GaNi2La (P63/mmc); DFT-LDA; electronic density of states near the Fermi level (within about 0.2 eV) 0.738 states/eV per atom
AgLiZr (P4/nmm); vdW-DF; electronic density of states near the Fermi level (within about 0.2 eV) 0.425 states/eV per atom
VNb3Ta2C3 (P3m1); BEEF-vdW; electronic density of states near the Fermi level (within about 0.2 eV) 0.357 states/eV per atom
WZn2MgAs4 (I-42m); GGA-PBEsol; electronic density of states near the Fermi level (within about 0.2 eV) 0.115 states/eV per atom
PbHfSe3Te (P3m1), +1.6% equibiaxial strain in (0001); r²SCAN+rVV10; electronic density of states near the Fermi level (within about 0.2 eV) 0.172 states/eV per atom; strain-induced change in total energy 4.563 meV per atom; mean in-plane stress σ∥ (positive = tensile) 1.614 GPa
Mo5W2Ta (I4/mmm); mBEEF; electronic density of states near the Fermi level (within about 0.2 eV) 0.474 states/eV per atom
Ca3Al4Zn2 (P-62m), on the lattice of Ca3Al4Sn2; HISS (remark: doubtful); electronic density of states near the Fermi level (within about 0.2 eV) 0.345 states/eV per atom
Ru2CoAl4 (R-3m), +1% uniaxial strain along [11-20]; SOGGA; electronic density of states near the Fermi level (within about 0.2 eV) 0.510 states/eV per atom; strain-induced change in total energy 0.869 meV per atom; uniaxial tensile stress (negative in compression) 2.084 GPa
AlAuBaGe2 (I4mm); GGA-PBEsol; electronic density of states near the Fermi level (within about 0.2 eV) 0.350 states/eV per atom; Hill shear modulus 37.03 GPa; E_VRH 94.86 GPa; elastic stiffness c11 114.7 GPa; elastic stiffness c12 45.49 GPa; elastic stiffness c13 55.03 GPa
PtIrScMg (P4mm); WC+SOC; electronic density of states near the Fermi level (within about 0.2 eV) 0.262 states/eV per atom
In2Te (R-3m), pressure: 8 GPa; r²SCAN; electronic density of states near the Fermi level (within about 0.2 eV) 0.303 states/eV per atom
ZrTiGe (P4/nmm); MS0 (remark: doubtful: the average over energy may be far from the value at the Fermi level itself, and can even change the other way); electronic density of states near the Fermi level (within about 0.2 eV) 0.759 states/eV per atom
GeSiCSn (R3m); GGA-PBEsol; electronic density of states near the Fermi level (within about 0.2 eV) 0.050 states/eV per atom
Cr4La4SeS (C2/m); rev-vdW-DF2 (remark: not the ground state; doubtful); electronic density of states near the Fermi level (within about 0.2 eV) 0.874 states/eV per atom
WIr2Cu (I4/mmm); PBEsol+SOC; electronic density of states near the Fermi level (within about 0.2 eV) 0.456 states/eV per atom
Ta2Mo3IrAl2 (P4mm); HSE; electronic density of states near the Fermi level (within about 0.2 eV) 0.496 states/eV per atom
CaMgPtGe2 (I-4m2); r²SCAN+SOC; electronic density of states near the Fermi level (within about 0.2 eV) 0.283 states/eV per atom
RuRh3 (Pm-3m); GW (G0W0@PBEsol); electronic density of states near the Fermi level (within about 0.2 eV) 1.163 states/eV per atom; mean magnitude of the group velocity on the Fermi surface 5.097 10⁵ m/s
HfIn2Tl (I-4m2); r²SCAN+SOC; electronic density of states near the Fermi level (within about 0.2 eV) 0.334 states/eV per atom; mean magnitude of the group velocity on the Fermi surface 7.119 10⁵ m/s
Hf5Ni3 (P4/mmm); r²SCAN-L; electronic density of states near the Fermi level (within about 0.2 eV) 0.860 states/eV per atom
In3Rh2 (P-3m1), -2.4% strain along [0001], no Poisson relaxation; DFT-LDA; electronic density of states near the Fermi level (within about 0.2 eV) 0.627 states/eV per atom; strain-induced change in total energy 9.790 meV per atom; uniaxial tensile stress (negative in compression) -7.332 GPa
Lu3GeSe2 (Immm), on the lattice of Sc3GeSe2; r²SCAN; electronic density of states near the Fermi level (within about 0.2 eV) 0.226 states/eV per atom
CrHfC (P3m1); HSE12; electronic density of states near the Fermi level (within about 0.2 eV) 0.246 states/eV per atom; spin polarization ratio near the Fermi energy -68.88 %; largest atomic spin magnetic moment 2.603 μB
RuPtW (P4/nmm), lattice fixed to that of WPtCu; LAK; electronic density of states near the Fermi level (within about 0.2 eV) 0.719 states/eV per atom